DFT results

At the HISS level, a Li dopant on an Al site in alpha-aluminium oxide (#167) (total magnetic moment 0 μB for q = 0 and 1 μB for q = -1) (remark: this method missed its lab check) shows an E(0/−1) - E_VBM of 1.72 eV and an E_CBM - E(0/−1) of 7.73 eV.
According to DD-r2SCAN, a complex of an O interstitial and substitutional S in Si (silicon) (net magnetization 1 μB (q = +1), 0 μB (q = 0), metastable geometry for q = 0) has an E(+1/0) - E_VBM of 0.91 eV and an E_CBM - E(+1/0) of 0.24 eV.
According to r²SCAN, a complex of the O vacancy and a Mg dopant on a Hf site in baddeleyite-type hafnium dioxide (on O bonded to 4 Hf at 2.20 Å on average, magnetization 1 μB per cell at charge -1 and 0 μB per cell at charge -2, not the lowest-energy form at charge -1) (remark: this method missed its lab check) has an E(−1/−2) - E_VBM of 3.57 eV and an E_CBM - E(−1/−2) of 1.02 eV.
According to HISS, a Fe dopant on a Si site in 3C-silicon carbide (total magnetic moment 3 μB for q = +1 and 4 μB for q = 0) (remark: this method missed its lab check) has an E(+1/0) - E_VBM of 0.62 eV and an E_CBM - E(+1/0) of 2.13 eV.